compound; space group; case; theory; result
HfTaTiVSi₈; #8; +1% uniaxial deformation along [010]; PBEsol; volume per atom 14.4 Å^3/atom
InHgO; Cmme; at 9 GPa; PBEsol; DOS within ~0.4 eV of EF 0.363 states/eV per atom